Computed values

At the r2SCAN meta-GGA level, InGa4As2P3 (R3m) shows a density of 4.735 g cm⁻³, an average nearest-neighbor distance of 2.404 angstrom, a lattice parameter a of 3.979 angstrom, a c of 48.85 angstrom and a ⟨d_NN⟩ (Ga site, 4-fold coordination) of 2.422 angstrom.
According to BEEF-vdW, Cu2 Sr1 (P6/mmm, hexagonal) has a softest optical mode frequency at q = 0 (negative if unstable) of 113.7 cm⁻¹.
According to DFT (PBEsol), Al1 As3 B1 Ga1 (C2221, orthorhombic) (remark: doubtful) has a ⟨ε_∞⟩ of 12.28, an average κ_L at 300 K of 32.06 W/m·K, an average κ_L at 300 K (isotopically pure) of 32.63 W/m·K and a directionally averaged long-wavelength refractive index of 3.504.
At the HSE06 hybrid DFT level, In1 N3 Sc2 (Immm, orthorhombic) (at 15 gigapascals) shows an atomic volume of 11.0 A^3/atom.
At the DFT (PBEsol) level, WMoIrPt (Pmmm) shows an atomic volume of 14.8 A^3/atom.
At the r2SCAN meta-GGA level, ordered In0.4Ga0.6N (Imm2, orthorhombic) shows a m_h* (harmonic average over directions) of 0.921 mₑ, a G_H of 83.35 GPa, an isotropic Young's modulus in the Voigt–Reuss–Hill (VRH) scheme of 214.6 GPa, a Poisson's ratio ν_H in the Hill approximation of 0.287 and a Vickers hardness predicted by an empirical model of 12.59 GPa.
At the GLLB-SC level, Al2PAs (P3m1) shows a theoretical E_g^dir of 3.357 eV.
At the HSE12s level, ordered Sr0.5Ca0.5HgSn (P3m1, trigonal) shows a theoretical E_gap of 0.00 eV.
At the HSE06+D3(BJ) level, H2Mg2O3 (P-3m1) shows a theoretical E_g^dir of 6.053 eV.
According to PBEsol+DMFT, ordered W0.4Mo0.6 (I4/mmm, tetragonal) has a maximum dynamically screened moment of a d shell in the paramagnetic state of 0.029 Bohr magnetons, a largest instantaneous d-electron local moment of 1.731 Bohr magnetons and a quasiparticle mass renormalisation of 1.058.
At the DFT (PBEsol) level, Ga6 In1 P7 (I-4m2, tetragonal) shows an E_f of -0.37 eV per atom.
According to HSE06 hybrid DFT, Ba1 Mg1 N2 Rh2 (P4/mmm, tetragonal) has a single-crystal elastic constant C33 of 630.3 GPa, a single-crystal elastic constant C44 of 8.40 GPa and a Poisson's ratio ν_H in the Hill approximation of 0.335.